## SrZrF6 [Cmme], fluorine-site vacancy, Wyckoff position 16o (0.19, 0.13, 0.74)
DD-RSH-CAM results
(+1/0) charge transition level above the VBM: 10.06 eV
(+1/0) charge transition level below the CBM: 2.53 eV
(0/−1) charge transition level above the VBM: 10.59 eV
(0/−1) charge transition level below the CBM: 1.99 eV

## wurtsalt ZnZrN2 [P3m1], Li on Zn's site
r2SCAN with HSE06 band edges results
(0/−1) charge transition level above the VBM: 0.01 eV
(0/−1) charge transition level below the CBM: 3.20 eV

## double perovskite NaCa2IO6, substitutional chlorine impurity at the oxygen site, 4e (0.26, 0.73, 0.43)
HSE06 results
(+1/0) charge transition level above the VBM: 3.24 eV
(+1/0) charge transition level below the CBM: 1.65 eV
(0/−1) charge transition level above the VBM: 3.63 eV
(0/−1) charge transition level below the CBM: 1.26 eV

## Cd2OSe [I-42d], interstitial H
r2SCAN with HSE06 band edges results
(+1/0) charge transition level above the VBM: 0.83 eV
(+1/0) charge transition level below the CBM: 0.01 eV

## γ-Ge3N4 [Fd-3m], nitrogen-site vacancy
HSE06 results
(+3/+2) charge transition level above the VBM: 0.80 eV
(+3/+2) charge transition level below the CBM: 2.64 eV
(+2/+1) charge transition level above the VBM: 0.90 eV
(+2/+1) charge transition level below the CBM: 2.54 eV
(+1/0) charge transition level above the VBM: 2.87 eV
(+1/0) charge transition level below the CBM: 0.57 eV

## Sc2CF2 [P-3m1], interstitial H
DD-RSH-CAM results
(+1/−1) charge transition level above the VBM: 1.86 eV
(+1/−1) charge transition level below the CBM: 0.35 eV

## pyroxene CaZnGe2O6, substitutional lithium impurity at the calcium site
r2SCAN with HSE06 band edges results
remark: further charges may be stable
(0/−1) charge transition level above the VBM: 0.99 eV
(0/−1) charge transition level below the CBM: 3.51 eV

## CaH2P2O7 [C2/c], interstitial O
r2SCAN with HSE06 band edges results
(+2/+1) charge transition level above the VBM: 0.45 eV
(+2/+1) charge transition level below the CBM: 7.25 eV
(+1/0) charge transition level above the VBM: 2.19 eV
(+1/0) charge transition level below the CBM: 5.51 eV
(0/−1) charge transition level above the VBM: 2.89 eV
(0/−1) charge transition level below the CBM: 4.81 eV

## petedunnite (CaZnSi2O6) [C2/c], Ho on Ca's site
HSE06 results
remark: 4f levels left out
(+1/−1) charge transition level above the VBM: 5.67 eV
(+1/−1) charge transition level below the CBM: 0.51 eV

## fluorite CaF2, defect pair of a substitutional oxygen impurity at the fluorine site and a calcium-site vacancy
HSE06 results
remark: O_F–v_Ca(-3) may not be converged; O_F–v_Ca can rearrange into a lower defect
(−2/−3) charge transition level above the VBM: 6.21 eV
(−2/−3) charge transition level below the CBM: 3.24 eV

## As2SO6 [P21212], substitutional aluminum impurity at the arsenic site
DD-RSH-CAM results
remark: further charges may be stable
(0/−1) charge transition level above the VBM: 4.95 eV
(0/−1) charge transition level below the CBM: 2.50 eV
(−1/−2) charge transition level above the VBM: 5.66 eV
(−1/−2) charge transition level below the CBM: 1.80 eV

## Zn3BeTe4 [I-42m], Al on Be's site
HSE06 results
(+1/−1) charge transition level above the VBM: 2.28 eV
(+1/−1) charge transition level below the CBM: 0.50 eV

## rhombohedral Bi2Te3 [R-3m], Bi on Te's site, site 6c at 0 0 0.21
HSE06 results
(0/−1) charge transition level above the VBM: 0.00 eV
(0/−1) charge transition level below the CBM: 0.87 eV

## CaCuAs [P63/mmc], arsenic-site vacancy
DD-RSH-CAM results
remark: further charges may be stable
(+1/0) charge transition level above the VBM: 0.60 eV
(+1/0) charge transition level below the CBM: 0.02 eV

## Sr2Ge3O8 [C2/m], interstitial hydrogen
r2SCAN with HSE06 band edges results
(+1/−1) charge transition level above the VBM: 3.80 eV
(+1/−1) charge transition level below the CBM: 0.87 eV

## α-Li5AlO4, substitutional magnesium impurity at the aluminum site
HSE06 results
remark: further charges may be stable
(+1/0) charge transition level above the VBM: 0.82 eV
(+1/0) charge transition level below the CBM: 5.81 eV
(0/−1) charge transition level above the VBM: 1.26 eV
(0/−1) charge transition level below the CBM: 5.37 eV

## Si2ON2 [Cmc21], substitutional boron impurity at the silicon site
r2SCAN with HSE06 band edges results
remark: further charges may be stable
(0/−1) charge transition level above the VBM: 1.69 eV
(0/−1) charge transition level below the CBM: 4.92 eV

## HfZrO4 [Pc], defect pair of a substitutional aluminum impurity at the hafnium site and a substitutional fluorine impurity at the oxygen site, ordered arrangement of the alloy atoms
r2SCAN results
(+1/0) charge transition level above the VBM: 0.02 eV
(0/−1) charge transition level above the VBM: 4.57 eV
(−1/−2) charge transition level above the VBM: 4.63 eV

## Ge(TeO3)2 [P21/c], native germanium interstitial
r2SCAN with HSE06 band edges results
remark: further charges may be stable
(+4/+2) charge transition level above the VBM: 0.87 eV
(+4/+2) charge transition level below the CBM: 4.50 eV
(+2/+1) charge transition level above the VBM: 2.71 eV
(+2/+1) charge transition level below the CBM: 2.66 eV
(+1/0) charge transition level above the VBM: 2.85 eV
(+1/0) charge transition level below the CBM: 2.53 eV

## SrAl2O4 [P63], Cr on Al's site
HSE06 results
(−1/−2) charge transition level above the VBM: 5.57 eV
(−1/−2) charge transition level below the CBM: 0.26 eV

## ScAl3N4 [Cm], nitrogen-site vacancy, Wyckoff position 2a (0.3, 0, 0.29)
HSE06 results
remark: further charges may be stable
(0/−1) charge transition level above the VBM: 4.30 eV
(0/−1) charge transition level below the CBM: 0.73 eV
(−1/−2) charge transition level above the VBM: 5.00 eV
(−1/−2) charge transition level below the CBM: 0.03 eV

## α-Mg2V2O7, native oxygen interstitial
HSE06 results
(+2/0) charge transition level above the VBM: 1.80 eV
(+2/0) charge transition level below the CBM: 2.99 eV
(0/−2) charge transition level above the VBM: 3.30 eV
(0/−2) charge transition level below the CBM: 1.49 eV

## monoclinic HfO2 [P21/c], Ba on Hf's site next to a vacancy of O
r2SCAN results
remark: at or just beyond a band edge in HSE06
(−3/−4) charge transition level above the VBM: 5.06 eV

## La3InO6 [Cmc21], substitutional magnesium impurity at the indium site
DD-RSH-CAM results
(+1/0) charge transition level above the VBM: 1.41 eV
(+1/0) charge transition level below the CBM: 4.03 eV
(0/−1) charge transition level above the VBM: 2.01 eV
(0/−1) charge transition level below the CBM: 3.42 eV

## Cu2CdSnTe3S [Cm], copper-site vacancy
HSE06 results
(0/−1) charge transition level above the VBM: 0.03 eV
(0/−1) charge transition level below the CBM: 0.69 eV

## Ag2HgI4 [P-42m], mercury-site vacancy
HSE06 results
remark: further charges may be stable
(0/−1) charge transition level above the VBM: 0.79 eV
(0/−1) charge transition level below the CBM: 1.24 eV
(−1/−2) charge transition level above the VBM: 1.05 eV
(−1/−2) charge transition level below the CBM: 0.98 eV

## beta-SnSe, tin-site vacancy
HSE06 results
remark: By its imaginary polar vibration the perfect crystal would distort at 0 K, and these numbers are for the undistorted form
(0/−1) charge transition level above the VBM: 0.00 eV
(0/−1) charge transition level below the CBM: 0.48 eV
(−1/−2) charge transition level above the VBM: 0.00 eV
(−1/−2) charge transition level below the CBM: 0.48 eV

## BeCdSn2As4 [I-4], arsenic-site vacancy
r2SCAN+rVV10 with HSE06 band edges results
remark: further charges may be stable
(0/−1) charge transition level above the VBM: 0.30 eV
(0/−1) charge transition level below the CBM: 0.53 eV

## MgAl2O4 [Cmcm], oxygen-site vacancy, 8f site, fractional coordinates 0, 0.27, 0.61
DD-RSH-CAM results
remark: further charges may be stable
(+2/+1) charge transition level above the VBM: 4.87 eV
(+2/+1) charge transition level below the CBM: 4.23 eV
(+1/0) charge transition level above the VBM: 5.27 eV
(+1/0) charge transition level below the CBM: 3.82 eV

## Cd4Te3Se [P-43m], antisite selenium on the cadmium sublattice
DD-RSH-CAM results
(+2/+1) charge transition level above the VBM: 0.10 eV
(+2/+1) charge transition level below the CBM: 1.74 eV
(+1/0) charge transition level above the VBM: 0.36 eV
(+1/0) charge transition level below the CBM: 1.48 eV
(0/−2) charge transition level above the VBM: 1.66 eV
(0/−2) charge transition level below the CBM: 0.18 eV

## BaMg(CO3)2 [R-3c], substitutional lithium impurity at the magnesium site
r2SCAN with HSE06 band edges results
remark: further charges may be stable
(0/−1) charge transition level above the VBM: 1.31 eV
(0/−1) charge transition level below the CBM: 4.96 eV

## AgBiCr2O8 [I-4], Ag vacancy
r2SCAN with HSE06 band edges results
remark: further charges may be stable; By its imaginary polar vibration the perfect crystal would distort at 0 K, and these numbers are for the undistorted form
(+1/−1) charge transition level above the VBM: 0.52 eV
(+1/−1) charge transition level below the CBM: 2.02 eV